First-principles data

1. SnSi5C6 (P3m1), neutral Si vacancy (site 1 of 5), 36-atom cell: PBE (remark: doubtful: the moment doesn't fit the electron count, so bands are partly filled on this k-mesh) calculated largest Eg near the Fermi energy 0.628 eV, calculated energy gap between occupied and unoccupied states 0.000 eV